Task: estimate the r2SCAN+U result for Ni2SiO4 [Fd-3m].
Answer: theoretical E_P at the smallest direct gap 0.00 eV, theoretical blueshift of the optical absorption onset from the electronic band gap 0.39 eV, refractive-index anisotropy at 589 nm 0.007 and index of refraction at 589 nm 2.02
When Ni2SiO4 (orthorhombic, Pnma) is measured, the refractive index is 2.019 (at 589 nm, greatest principal value).

Task: estimate the DFT-r2SCAN result for ZrNb2C2 [Immm].
Answer: shear elastic modulus 135 GPa and modulus of elasticity 332 GPa